| compound | symmetry | functional | remark | highest zone-center phonon [cm⁻¹] |
|---|---|---|---|---|
| IrCo | C2/m, monoclinic | DFT-PBEsol | without LO-TO splitting | 253 |
| CdZn4S5 | R3m | Stillinger-Weber (force field) | without LO-TO splitting | 463 |
| Sc2AlN3 | Cmcm | PET-OMat-S (machine-learned potential) | without LO-TO splitting | 646 |
| In5GaSe6 | Cm | PET-OMAD-S+D3(BJ) (machine-learned potential) | without LO-TO splitting | 259 |